Calculated properties

PET-OMAD-S (machine-learned potential) predicts that a (0 0 1) slab of CrB-type strontium monogermanide (6.2 Å thin film) has a surface energy of 0.71 J/m².
SOGGA predicts that a (1 1 0) slab of Nb5Te4 in I4/m (21.8 Å thin film) (remark: doubtful: it includes the strain energy of another functional's geometry) has a surface energy of 0.57 J/m².
SevenNet-0 (machine-learned potential) predicts that the (010) surface of In5P4Sb in Cm (4.2 Å film) has a surface energy of 0.38 J/m².
PBEsol predicts that a (1 1 0) slab of Sc3ZnAl2 in P4/mmm (9.3 Å thin film) has a surface energy of 1.46 J/m².